Computed values

With r²SCAN+rVV10, we obtain for In₂KTe₄Tl [I422, tetragonal] an n-type DOS effective mass of 0.88 m_0, a 300 K effective density of conduction-band states NC of 2.1e+19 cm⁻³, an E_CB2 − E_CB1 of 0.89 eV, a mh* of 0.83 m_0, a hole density-of-states effective mass of 2.1 m_0 and an effective valence band density of states (300 K) of 7.5e+19 cm⁻³. With DFT (r2SCAN), we obtain for IrMg₂ [Cmcm, orthorhombic] a reflectance at a wavelength of 450 nm of 46 %, a reflectance at a wavelength of 550 nm of 55 %, a reflectance at a wavelength of 633 nm of 57 % and a reflectance at a wavelength of 650 nm of 57 %. Calculations on CaLa₃Ru [Pmmm, orthorhombic] with DFT (r2SCAN) yield a reflectance at a wavelength of 450 nm of 50 %, a reflectance at a wavelength of 550 nm of 52 %, a reflectance at a wavelength of 633 nm of 53 % and a reflectance at a wavelength of 650 nm of 52 %. With r²SCAN+rVV10, we obtain for PtS₄Sn [C2/m, monoclinic] an elastic modulus c46 of -7.3 GPa. Calculations on Co₄Hf₅Rh [P4/mmm, tetragonal] with DFT (r2SCAN) yield an elastic modulus c11 of 253 GPa, an elastic modulus c12 of 116 GPa, an elastic modulus c13 of 105 GPa, an elastic modulus c33 of 274 GPa, an elastic modulus c44 of 77.1 GPa and an elastic modulus c66 of 81.1 GPa. With DFT (r2SCAN), we obtain for CoNiScSi₂ [I4̄m2, tetragonal] a shear modulus G of 85.3 GPa, an elastic modulus (E) of 216 GPa, a negative ratio of transverse to axial strain of 0.27, a crystallographic density Dx of 5.32 g cm⁻³, a bulk modulus B of 154 GPa and a universal anisotropy index A^U of 0.09. With r²SCAN+U shifted to the HSE06 gap, we obtain for CoO₇P₂ [P1̄, triclinic] a long-wavelength refractive index of 2.17, an ε_inf of 4.72, a refractive index at a wavelength of 589 nm of 2.49, a static electronic birefringence of 0.209, an optical birefringence at 589 nm of 0.348 and a threshold energy for direct absorption of 1 per micrometer of 2.38 eV. With DFT (r2SCAN), we obtain for BiGeInO₅ [C2/c, monoclinic] a n(O 2p) per atom summed over filled states of 5.0 and a normalized first moment of the occupied O 2p projected density of states about the VBM of -2.13 eV.